Simulation summary

r2SCAN run on K2SrZn2S4 (potassium strontium zinc sulfide) [C2/m] finished: directionally averaged hole effective mass (harmonic mean) = 0.967 m_e
r2SCAN run on InAl7As5Sb3 [R3m] finished: directionally averaged hole effective mass (harmonic mean) = 0.232 m_e
PBEsol run on Be2CdZnTe4 [P3m1] finished: directionally averaged hole effective mass (harmonic mean) = 0.327 m_e, Voigt–Reuss–Hill shear modulus = 24.30 GPa, E_VRH = 62.86 GPa, elastic stiffness coefficient c11 = 81.96 GPa, elastic stiffness coefficient c12 = 33.28 GPa
MGGAC run on K3SbTe3 [R3m] finished: directionally averaged hole effective mass (harmonic mean) = 0.763 m_e
TASK run on Sr3As2 (strontium arsenide) [P-3m1] finished: directionally averaged hole effective mass (harmonic mean) = 0.499 m_e
rMGGAC run on RbBrF2 [P63/mmc] finished: directionally averaged hole effective mass (harmonic mean) = 3.113 m_e
r2SCAN run on BiSb3O6 [Pc] finished: directionally averaged hole effective mass (harmonic mean) = 1.013 m_e, Γ-point frequency of the computational cell's topmost phonon branch = 687.3 1/cm, excess enthalpy over a mechanical mixture of Pccn Bi2O3 and Pccn Sb2O3 = -6.37 meV/atom
PBEsol run on NaLi2As (sodium lithium arsenide) [Fm-3m] finished: directionally averaged hole effective mass (harmonic mean) = 0.272 m_e, Voigt–Reuss–Hill shear modulus = 26.76 GPa, E_VRH = 64.20 GPa, elastic stiffness coefficient c11 = 63.52 GPa, elastic stiffness coefficient c12 = 21.66 GPa
r²SCAN+D3(BJ) run on Zn5S4Te [I-4m2] finished: directionally averaged hole effective mass (harmonic mean) = 0.471 m_e
PBEsol run on AlGa3S4Te2 [Cm] (remark: doubtful) finished: directionally averaged hole effective mass (harmonic mean) = 0.583 m_e
vdW-DF3-opt2 run on Cd2Al2Se3Te2 [P-3m1] (remark: doubtful) finished: directionally averaged hole effective mass (harmonic mean) = 0.647 m_e
r2SCAN run on NaCd2GaSe2S2 [Fmm2] finished: directionally averaged hole effective mass (harmonic mean) = 0.448 m_e, Γ-point frequency of the computational cell's topmost phonon branch = 339.6 1/cm, excess enthalpy over a mechanical mixture of I-42m NaCd2GaS4 and I-42m NaCd2GaSe4 = 3.893 meV/atom
PBEsol run on ZnSiN2 [I-42d] finished: directionally averaged hole effective mass (harmonic mean) = 1.179 m_e, Voigt–Reuss–Hill shear modulus = 120.3 GPa, E_VRH = 303.4 GPa, elastic stiffness coefficient c11 = 314.4 GPa, elastic stiffness coefficient c12 = 149.2 GPa
r2SCAN run on CsK2BiF6 (cesium potassium bismuth fluoride) [R3] (remark: doubtful) finished: directionally averaged hole effective mass (harmonic mean) = 3.640 m_e
r2SCAN run on HfPtO4 (hafnium platinum oxide) [I4_1md] finished: directionally averaged hole effective mass (harmonic mean) = 1.617 m_e
PBEsol+D3 run on Rb2AuH5 (rubidium gold hydride) [I4mm] (remark: doubtful) finished: directionally averaged hole effective mass (harmonic mean) = 2.492 m_e
r2SCAN run on LaAgCdSb2 (lanthanum silver cadmium antimonide) [P3m1] finished: directionally averaged hole effective mass (harmonic mean) = 0.177 m_e
PBEsol run on Cs2Ag2HfSe3S [P1] (remark: doubtful) finished: directionally averaged hole effective mass (harmonic mean) = 0.802 m_e
r2SCAN run on SrAlGaPo4 [I222] finished: directionally averaged hole effective mass (harmonic mean) = 0.208 m_e
rVV10 run on RhAlCl6 (rhodium aluminum chloride) [C2] (remark: doubtful) finished: directionally averaged hole effective mass (harmonic mean) = 2.295 m_e
PBEsol run on Ga5P4As [I-4m2] finished: directionally averaged hole effective mass (harmonic mean) = 0.183 m_e, Voigt–Reuss–Hill shear modulus = 50.93 GPa, E_VRH = 126.5 GPa, elastic stiffness coefficient c11 = 158.6 GPa, elastic stiffness coefficient c12 = 28.63 GPa
r²SCAN+rVV10 run on WMoTeSe3 [Pm] finished: directionally averaged hole effective mass (harmonic mean) = 1.015 m_e, Γ-point frequency of the computational cell's topmost phonon branch = 339.2 1/cm, excess enthalpy over a mechanical mixture of P-6m2 WMoSe4 and P-6m2 WMoTe4 = 13.91 meV/atom
LDA run on Ga2Al4P3As3 [Pmm2] finished: directionally averaged hole effective mass (harmonic mean) = 0.254 m_e
LDA run on Rb2NaRhBr6 [P-3m1] finished: directionally averaged hole effective mass (harmonic mean) = 2.678 m_e
r²SCAN-L run on IrPS [Pmn21] finished: directionally averaged hole effective mass (harmonic mean) = 0.446 m_e
HSE06 run on CuScTe2 [I-42d] (remark: doubtful) finished: directionally averaged hole effective mass (harmonic mean) = 2.168 m_e
r2SCAN run on La5AgS8 [F-43m] finished: directionally averaged hole effective mass (harmonic mean) = 2.189 m_e
optB86b-vdW run on Ag4Au4SeS3 [Cm] (remark: doubtful) finished: directionally averaged hole effective mass (harmonic mean) = 0.280 m_e
LDA run on KNaLiVTe4 [I-4] (remark: doubtful: the gap is so narrow that the bands may be inverted) finished: directionally averaged hole effective mass (harmonic mean) = 0.573 m_e
r2SCAN run on Na2Mg2SbP [P4/nmm], 2 + 2 superlattice finished: directionally averaged hole effective mass (harmonic mean) = 0.462 m_e
optPBE-vdW run on HgSc2SeTe3 [P1] finished: directionally averaged hole effective mass (harmonic mean) = 1.668 m_e
r²SCAN+D4 run on InAl4P5 (indium aluminum phosphide) [R3m] finished: directionally averaged hole effective mass (harmonic mean) = 0.392 m_e